Simulation summary

A freestanding sheet of WTe2 was studied in LDA, where its EA equals 3.71 eV.
A freestanding sheet of GaSe was studied in HSE06@PBE, where its EA equals 3.69 eV.